Relaxed structures from a DFT study of InMe3 adsorbed on bare Re(0001)

They can include metastable forms and reference structures, such as a clean host or a free molecule. Learned potentials proposed many of the starting structures, and made any amorphous part.

A slab (C3H9InRe64), relaxed in r2SCAN+rVV10 with the first 32 atoms held:
77
Lattice="11.0061 0 0 -5.503 9.5315 0 0 0 28" pbc="T T F"
Re 0 1.589 5
Re 2.752 1.589 5
Re 5.503 1.589 5
Re 8.255 1.589 5
Re -1.376 3.971 5
Re 1.376 3.971 5
Re 4.127 3.971 5
Re 6.879 3.971 5
Re -2.752 6.354 5
Re 0 6.354 5
Re 2.752 6.354 5
Re 5.503 6.354 5
Re -4.127 8.737 5
Re -1.376 8.737 5
Re 1.376 8.737 5
Re 4.127 8.737 5
Re 1.376 0.794 7.226
Re 4.127 0.794 7.226
Re 6.879 0.794 7.226
Re 9.63 0.794 7.226
Re 0 3.177 7.226
Re 2.752 3.177 7.226
Re 5.503 3.177 7.226
Re 8.255 3.177 7.226
Re -1.376 5.56 7.226
Re 1.376 5.56 7.226
Re 4.127 5.56 7.226
Re 6.879 5.56 7.226
Re -2.752 7.943 7.226
Re 0 7.943 7.226
Re 2.752 7.943 7.226
Re 5.503 7.943 7.226
Re -0.002 1.588 9.518
Re 2.748 1.589 9.51
Re 5.509 1.594 9.536
Re 8.249 1.589 9.545
Re -1.376 3.97 9.505
Re 1.374 3.97 9.543
Re 4.12 3.975 9.521
Re 6.876 3.967 9.537
Re -2.755 6.363 9.545
Re -0.003 6.356 9.544
Re 2.748 6.356 9.507
Re 5.503 6.359 9.512
Re -4.13 8.736 9.514
Re -1.381 8.735 9.542
Re 1.374 8.741 9.506
Re 4.129 8.738 9.518
Re 6.87 0.745 11.65
Re 1.383 0.761 11.579
Re 4.14 0.831 11.582
Re 9.621 0.797 11.601
Re -0.04 3.171 11.632
Re 2.785 3.151 11.636
Re 8.297 3.208 11.638
Re 6.853 5.521 11.594
Re 1.406 5.578 11.62
Re 4.15 5.577 11.595
Re 2.733 7.939 11.594
Re 5.502 7.938 11.596
Re 5.473 3.192 11.651
Re -1.404 5.585 11.651
Re -2.737 7.947 11.656
Re -0.01 7.934 11.662
C 1.387 3.953 13.287
C -1.374 7.152 13.36
H 0.498 3.446 13.741
H 2.273 3.436 13.738
H 1.404 4.982 13.729
H -1.388 6.118 13.795
H -2.274 7.665 13.787
H -0.492 7.661 13.82
In 6.9 2.392 13.94
C 6.967 2.382 16.09
H 7.273 1.395 16.437
H 7.684 3.126 16.436
H 5.98 2.618 16.487

A slab (C3H9InRe64), relaxed in r2SCAN+rVV10 with the first 32 atoms held:
77
Lattice="11.0061 0 0 -5.503 9.5315 0 0 0 28" pbc="T T F"
Re 0 1.589 5
Re 2.752 1.589 5
Re 5.503 1.589 5
Re 8.255 1.589 5
Re -1.376 3.971 5
Re 1.376 3.971 5
Re 4.127 3.971 5
Re 6.879 3.971 5
Re -2.752 6.354 5
Re 0 6.354 5
Re 2.752 6.354 5
Re 5.503 6.354 5
Re -4.127 8.737 5
Re -1.376 8.737 5
Re 1.376 8.737 5
Re 4.127 8.737 5
Re 1.376 0.794 7.226
Re 4.127 0.794 7.226
Re 6.879 0.794 7.226
Re 9.63 0.794 7.226
Re 0 3.177 7.226
Re 2.752 3.177 7.226
Re 5.503 3.177 7.226
Re 8.255 3.177 7.226
Re -1.376 5.56 7.226
Re 1.376 5.56 7.226
Re 4.127 5.56 7.226
Re 6.879 5.56 7.226
Re -2.752 7.943 7.226
Re 0 7.943 7.226
Re 2.752 7.943 7.226
Re 5.503 7.943 7.226
Re -0.005 1.596 9.505
Re 2.75 1.588 9.53
Re 5.502 1.591 9.517
Re 8.25 1.592 9.51
Re -1.38 3.973 9.52
Re 1.373 3.971 9.51
Re 4.125 3.973 9.511
Re 6.876 3.971 9.512
Re -2.754 6.352 9.504
Re -0.002 6.355 9.506
Re 2.752 6.358 9.547
Re -4.126 8.742 9.539
Re -1.38 8.741 9.529
Re 1.373 8.737 9.51
Re 4.126 8.733 9.549
Re 5.496 6.361 9.551
Re 1.359 0.808 11.627
Re 4.138 0.799 11.629
Re 6.881 0.78 11.599
Re 9.632 0.829 11.591
Re 0.004 3.171 11.601
Re 2.764 3.186 11.594
Re 5.494 3.186 11.603
Re 8.25 3.172 11.608
Re 1.344 5.539 11.59
Re 6.911 5.54 11.593
Re -1.377 5.565 11.595
Re -2.749 7.921 11.627
Re 0.012 7.944 11.589
Re 4.13 5.572 11.659
Re 2.765 7.941 11.659
Re 5.486 7.932 11.676
C 4.1 7.124 13.373
H 4.092 6.091 13.806
H 3.202 7.636 13.803
H 4.979 7.631 13.84
In -3.216 9.263 14.075
H 0.456 1.706 14.755
H -2.369 6.715 14.782
C 1.338 1.306 15.252
C -2.265 7.69 15.255
H -1.204 7.934 15.332
H 2.067 2.108 15.376
H 1.071 0.894 16.227
H -2.717 7.681 16.248

A slab (C3H9InRe64), relaxed in r2SCAN+rVV10 with the first 32 atoms held:
77
Lattice="11.0061 0 0 -5.503 9.5315 0 0 0 28" pbc="T T F"
Re 0 1.589 5
Re 2.752 1.589 5
Re 5.503 1.589 5
Re 8.255 1.589 5
Re -1.376 3.971 5
Re 1.376 3.971 5
Re 4.127 3.971 5
Re 6.879 3.971 5
Re -2.752 6.354 5
Re 0 6.354 5
Re 2.752 6.354 5
Re 5.503 6.354 5
Re -4.127 8.737 5
Re -1.376 8.737 5
Re 1.376 8.737 5
Re 4.127 8.737 5
Re 1.376 0.794 7.226
Re 4.127 0.794 7.226
Re 6.879 0.794 7.226
Re 9.63 0.794 7.226
Re 0 3.177 7.226
Re 2.752 3.177 7.226
Re 5.503 3.177 7.226
Re 8.255 3.177 7.226
Re -1.376 5.56 7.226
Re 1.376 5.56 7.226
Re 4.127 5.56 7.226
Re 6.879 5.56 7.226
Re -2.752 7.943 7.226
Re 0 7.943 7.226
Re 2.752 7.943 7.226
Re 5.503 7.943 7.226
Re -0.009 1.59 9.547
Re 2.748 1.589 9.51
Re 5.503 1.593 9.513
Re 8.252 1.596 9.546
Re -1.381 3.968 9.543
Re 1.373 3.978 9.531
Re 4.121 3.974 9.546
Re 6.873 3.967 9.514
Re -2.755 6.359 9.508
Re -0.001 6.36 9.513
Re 2.747 6.353 9.54
Re 5.502 6.361 9.513
Re -4.128 8.737 9.543
Re -1.381 8.74 9.52
Re 1.375 8.741 9.513
Re 4.124 8.74 9.509
Re 1.403 0.813 11.629
Re 4.147 0.815 11.597
Re 6.846 0.765 11.59
Re 9.606 0.816 11.64
Re 2.729 3.137 11.639
Re -0.003 3.17 11.649
Re 5.492 3.185 11.607
Re 6.881 5.519 11.589
Re -1.375 5.595 11.592
Re 1.337 5.571 11.645
Re 4.163 5.582 11.644
Re -2.722 7.921 11.634
Re 0.002 7.941 11.603
Re 2.762 7.94 11.59
Re 5.465 7.939 11.633
Re 8.273 3.184 11.658
C -4.126 8.733 13.292
C 9.608 2.374 13.368
H -3.232 8.205 13.72
H 5.996 8.213 13.742
H 1.395 0.215 13.761
H 9.598 1.331 13.782
H -0.514 2.874 13.827
H 8.714 2.877 13.814
In 2.8 4.77 13.942
C 2.734 4.737 16.092
H 2.512 3.727 16.435
H 1.959 5.418 16.44
H 3.699 5.049 16.49

A slab (C3H9InRe64), relaxed in r2SCAN+rVV10 with the first 32 atoms held:
77
Lattice="11.0061 0 0 -5.503 9.5315 0 0 0 28" pbc="T T F"
Re 0 1.589 5
Re 2.752 1.589 5
Re 5.503 1.589 5
Re 8.255 1.589 5
Re -1.376 3.971 5
Re 1.376 3.971 5
Re 4.127 3.971 5
Re 6.879 3.971 5
Re -2.752 6.354 5
Re 0 6.354 5
Re 2.752 6.354 5
Re 5.503 6.354 5
Re -4.127 8.737 5
Re -1.376 8.737 5
Re 1.376 8.737 5
Re 4.127 8.737 5
Re 1.376 0.794 7.226
Re 4.127 0.794 7.226
Re 6.879 0.794 7.226
Re 9.63 0.794 7.226
Re 0 3.177 7.226
Re 2.752 3.177 7.226
Re 5.503 3.177 7.226
Re 8.255 3.177 7.226
Re -1.376 5.56 7.226
Re 1.376 5.56 7.226
Re 4.127 5.56 7.226
Re 6.879 5.56 7.226
Re -2.752 7.943 7.226
Re 0 7.943 7.226
Re 2.752 7.943 7.226
Re 5.503 7.943 7.226
Re -0.001 1.589 9.521
Re 2.747 1.587 9.517
Re 5.5 1.586 9.509
Re 8.255 1.594 9.52
Re -1.38 3.968 9.52
Re 1.373 3.972 9.514
Re 4.126 3.977 9.527
Re 6.875 3.974 9.549
Re -2.75 6.358 9.51
Re 0 6.354 9.518
Re 5.498 6.352 9.527
Re -4.128 8.741 9.517
Re -1.377 8.738 9.517
Re 1.376 8.737 9.518
Re 4.125 8.739 9.514
Re 2.75 6.355 9.557
Re 1.371 0.796 11.618
Re 4.137 0.796 11.602
Re 6.884 0.789 11.598
Re 9.628 0.795 11.601
Re -0.002 3.178 11.601
Re 2.749 3.152 11.589
Re 5.486 3.151 11.626
Re 8.27 3.168 11.629
Re 1.349 5.54 11.638
Re -1.368 5.558 11.598
Re 6.893 5.587 11.627
Re -2.748 7.933 11.602
Re -0.023 7.956 11.599
Re 2.756 7.976 11.638
Re 5.523 7.957 11.589
Re 4.161 5.54 11.66
C 2.721 6.372 13.295
H 1.831 5.86 13.744
H 2.72 7.399 13.744
H 3.605 5.861 13.758
In 6.37 4.262 14.077
H 4.537 2.306 14.8
H -3.81 6.819 14.783
H 6.168 1.857 15.331
C 5.45 2.676 15.263
C 7.293 5.847 15.262
H -2.653 5.607 15.361
H 6.823 5.858 16.246
H 5.239 3.068 16.259

A slab (C3H9InRe64), relaxed in r2SCAN+rVV10 with the first 32 atoms held:
77
Lattice="11.0061 0 0 -5.503 9.5315 0 0 0 28" pbc="T T F"
Re 0 1.589 5
Re 2.752 1.589 5
Re 5.503 1.589 5
Re 8.255 1.589 5
Re -1.376 3.971 5
Re 1.376 3.971 5
Re 4.127 3.971 5
Re 6.879 3.971 5
Re -2.752 6.354 5
Re 0 6.354 5
Re 2.752 6.354 5
Re 5.503 6.354 5
Re -4.127 8.737 5
Re -1.376 8.737 5
Re 1.376 8.737 5
Re 4.127 8.737 5
Re 1.376 0.794 7.226
Re 4.127 0.794 7.226
Re 6.879 0.794 7.226
Re 9.63 0.794 7.226
Re 0 3.177 7.226
Re 2.752 3.177 7.226
Re 5.503 3.177 7.226
Re 8.255 3.177 7.226
Re -1.376 5.56 7.226
Re 1.376 5.56 7.226
Re 4.127 5.56 7.226
Re 6.879 5.56 7.226
Re -2.752 7.943 7.226
Re 0 7.943 7.226
Re 2.752 7.943 7.226
Re 5.503 7.943 7.226
Re -0.005 1.595 9.505
Re 2.75 1.588 9.53
Re 5.502 1.591 9.518
Re 8.25 1.591 9.51
Re -1.38 3.972 9.52
Re 1.373 3.971 9.51
Re 4.125 3.973 9.511
Re 6.876 3.97 9.512
Re -2.754 6.352 9.503
Re -0.003 6.355 9.507
Re 2.752 6.358 9.547
Re -4.126 8.742 9.539
Re -1.38 8.741 9.529
Re 1.373 8.737 9.511
Re 4.126 8.733 9.549
Re 5.495 6.361 9.551
Re 1.36 0.807 11.627
Re 4.138 0.799 11.63
Re 6.881 0.78 11.599
Re 9.632 0.829 11.591
Re 0.004 3.171 11.601
Re 2.764 3.186 11.593
Re 5.494 3.185 11.603
Re 8.25 3.172 11.608
Re 1.344 5.539 11.59
Re 6.91 5.54 11.593
Re -1.378 5.565 11.595
Re -2.749 7.92 11.627
Re 0.012 7.943 11.589
Re 4.13 5.572 11.659
Re 2.765 7.941 11.659
Re 5.485 7.932 11.676
C 4.099 7.123 13.373
H 4.09 6.09 13.805
H 3.201 7.635 13.803
H 4.978 7.63 13.841
In -3.223 9.252 14.076
H 0.476 1.716 14.762
H -2.45 6.684 14.79
C 1.363 1.315 15.251
C -2.304 7.658 15.254
H -1.235 7.863 15.312
H 2.1 2.113 15.354
H 1.108 0.916 16.234
H -2.741 7.673 16.253

A slab (C3H9InRe64), relaxed in rev-vdW-DF2 with the first 32 atoms held:
77
Lattice="11.06 0 0 -5.53 9.5782 0 0 0 28.1372" pbc="T T F"
Re 0 1.597 5.024
Re 2.765 1.597 5.024
Re 5.53 1.597 5.024
Re 8.295 1.597 5.024
Re -1.383 3.99 5.024
Re 1.383 3.99 5.024
Re 4.147 3.99 5.024
Re 6.913 3.99 5.024
Re -2.766 6.385 5.024
Re 0 6.385 5.024
Re 2.766 6.385 5.024
Re 5.53 6.385 5.024
Re -4.147 8.78 5.024
Re -1.383 8.78 5.024
Re 1.383 8.78 5.024
Re 4.147 8.78 5.024
Re 1.383 0.798 7.261
Re 4.147 0.798 7.261
Re 6.913 0.798 7.261
Re 9.677 0.798 7.261
Re 0 3.193 7.261
Re 2.765 3.193 7.261
Re 5.53 3.193 7.261
Re 8.295 3.193 7.261
Re -1.383 5.587 7.261
Re 1.383 5.587 7.261
Re 4.147 5.587 7.261
Re 6.913 5.587 7.261
Re -2.766 7.982 7.261
Re 0 7.982 7.261
Re 2.765 7.982 7.261
Re 5.53 7.982 7.261
Re -1.382 3.988 9.546
Re 1.382 8.783 9.548
Re -0.001 1.594 9.562
Re 2.762 1.595 9.553
Re 5.537 1.6 9.58
Re 8.292 1.595 9.589
Re 1.383 3.988 9.587
Re 4.143 3.992 9.562
Re 6.911 3.985 9.581
Re -2.767 6.394 9.585
Re -0.002 6.386 9.584
Re 2.764 6.387 9.55
Re 5.531 6.389 9.555
Re -4.149 8.778 9.559
Re -1.387 8.776 9.582
Re 4.151 8.779 9.562
Re 1.391 0.765 11.636
Re 4.158 0.832 11.639
Re 6.889 5.55 11.65
Re 6.906 0.75 11.699
Re 9.674 0.799 11.657
Re -0.038 3.185 11.684
Re 2.8 3.165 11.688
Re 5.501 3.207 11.703
Re 8.335 3.22 11.692
Re -1.409 5.609 11.7
Re 1.413 5.605 11.675
Re 4.171 5.603 11.65
Re -2.75 7.985 11.708
Re -0.008 7.974 11.709
Re 2.751 7.976 11.65
Re 5.531 7.976 11.654
C 1.393 3.971 13.344
C -1.38 7.184 13.416
H 2.284 3.45 13.8
H 0.497 3.46 13.8
H 1.409 5.007 13.793
H -1.391 6.144 13.854
H -2.281 7.702 13.856
H -0.487 7.696 13.875
In 6.928 2.403 14.016
C 6.98 2.368 16.186
H 6.435 1.486 16.545
H 8.025 2.317 16.518
H 6.51 3.279 16.574

A slab (C3H9InRe64), relaxed in vdW-DF2 with the first 32 atoms held:
77
Lattice="11.3362 0 0 -5.6681 9.8175 0 0 0 28.84" pbc="T T F"
Re 0 1.637 5.15
Re 2.835 1.637 5.15
Re 5.668 1.637 5.15
Re 8.503 1.637 5.15
Re -1.417 4.09 5.15
Re 1.417 4.09 5.15
Re 4.251 4.09 5.15
Re 7.085 4.09 5.15
Re -2.835 6.545 5.15
Re 0 6.545 5.15
Re 2.835 6.545 5.15
Re 5.668 6.545 5.15
Re -4.251 8.999 5.15
Re -1.417 8.999 5.15
Re 1.417 8.999 5.15
Re 4.251 8.999 5.15
Re 1.417 0.818 7.443
Re 4.251 0.818 7.443
Re 7.085 0.818 7.443
Re 9.919 0.818 7.443
Re 0 3.272 7.443
Re 2.835 3.272 7.443
Re 5.668 3.272 7.443
Re 8.503 3.272 7.443
Re -1.417 5.727 7.443
Re 1.417 5.727 7.443
Re 4.251 5.727 7.443
Re 7.085 5.727 7.443
Re -2.835 8.181 7.443
Re 0 8.181 7.443
Re 2.835 8.181 7.443
Re 5.668 8.181 7.443
Re -0.001 1.637 9.807
Re 2.832 1.637 9.798
Re 5.677 1.641 9.826
Re 8.498 1.636 9.836
Re -1.415 4.088 9.794
Re 1.416 4.088 9.833
Re 4.245 4.091 9.808
Re 7.084 4.083 9.828
Re -0.001 6.546 9.834
Re 2.829 6.546 9.794
Re 5.67 6.549 9.796
Re -2.835 6.555 9.83
Re -4.252 8.997 9.803
Re -1.421 8.995 9.827
Re 1.416 9.003 9.791
Re 4.255 8.998 9.804
Re 1.426 0.779 11.928
Re 9.918 0.82 11.944
Re 4.26 0.856 11.924
Re 4.278 5.745 11.94
Re 7.06 5.688 11.936
Re 2.819 8.173 11.938
Re 5.666 8.175 11.944
Re 7.079 0.763 11.996
Re 2.868 3.244 11.983
Re -0.038 3.263 11.979
Re 5.631 3.289 12.004
Re 8.554 3.303 11.989
Re 1.452 5.744 11.965
Re -1.448 5.755 11.991
Re -2.815 8.186 11.999
Re -0.009 8.172 11.998
C 1.426 4.061 13.791
C -1.409 7.361 13.863
H 2.303 3.548 14.228
H 0.539 3.559 14.222
H 1.437 5.085 14.21
H -1.416 6.336 14.281
H -2.294 7.872 14.284
H -0.525 7.867 14.292
In 7.092 2.479 14.387
C 7.176 2.426 16.618
H 7.166 1.387 16.941
H 8.094 2.913 16.945
H 6.309 2.953 17.015
